Computed values

Formula	Symmetry	Method	Remark	net magnetization [μ_B/atom]
HfMoSn4	P4/nbm	r²SCAN	-	0.00
tetragonal Cs3F11Fe2Tl4	I4/mmm	r2SCAN+U	the magnetic order is undecided	0.00
orthorhombic Al4Ga2Mn6Y	Amm2	r²SCAN	-	0.00
C15 Co2Zr	-	r²SCAN	-	0.68
Au3Ga2Sn	P63/mmc	r²SCAN	-	0.00
trigonal O6Th2U	P-3m1	r²SCAN	-	0.22
tetragonal CaNRb	P4/nmm	r²SCAN	-	0.00
Bi2PoS2	P21/c	r2SCAN+rVV10	-	0.00
NaLiSiF6	P-31c	r²SCAN	-	0.00
rhombohedral Cl3LiTi	R32	r2SCAN+U+rVV10	-	0.40
tetragonal K2Se	P42/mnm	r2SCAN+rVV10	-	0.00
triclinic Mg2O6SnV	P1	r2SCAN+U	the magnetic order is undecided	0.10